When a free-standing (211) film of 5 cation layers cut from antipolar orthorhombic (Pbca) HfO2 (indexed on a 10.0 × 5.2 × 5.0 Å cell, at +1.5% biaxial strain, bare) is calculated with r2SCAN+rVV10 (remark: not checked against measurements), the effective coordination number in cation layer 1 (counted from the surface, mean of both faces) is 5.6, the effective coordination number in cation layer 2 (counted from the surface, mean of both faces) is 6.8 and the effective coordination number in cation layer 3 (counted from the surface, mean of both faces) is 6.8.